Ge (germanium), substitutional Ta impurity | r²SCAN (remark: this charge state isn't settled) | Ta–Ge nearest-neighbour bond length for charge +1 2.63 Å | displacement of Ta from the lattice site in charge state +1 2.19 Å